Computed values

amorphous SiO2 with a surface OH density of 4.1 nm⁻², etch step (*O)2SiF2 + HF(g) + MeOH(g) → (*O)SiF3 + *OH + CH3OH(g) (HF breaking the Si-O back bond, with MeOH as the proton's relay; once the site has reacted with 1 HF), Si site with initial bond lengths Si-F 1.57, 1.58 Å and Si-O 1.60, 1.61 Å, breaking the 1.61 Å bond, 1.45 nm² cell by HSE06-D3(BJ)//r2SCAN+rVV10 with a CCSD(T) cluster correction (remark: r2SCAN+rVV10 missed its lab check on barriers; a higher saddle may lie on the way; one patch of a glass that a learned potential made; one site of one small amorphous model; the surface is metastable, as it has a lower form) → activation energy from the adsorbed state 0.61 eV, ΔE‡ measured from the separated reactants -0.86 eV, E_a,rev (from an intermediate) 0.23 eV, maximum energy increase from any state to any later state along the reaction path, counting desorption 0.90 eV
bare Si(100), with buckled dimers (p(2×2)), etch step PF3(g) → F (on 1 Si) + PF2 (on 1 Si) (PF3 breaking its P-F bond), 1.18 nm² cell by rev-vdW-DF2//r2SCAN+rVV10 (remark: not checked against measurements; a higher saddle may lie on the way) → activation energy from the adsorbed state 0.41 eV, ΔE‡ measured from the separated reactants -0.31 eV, reverse barrier 1.34 eV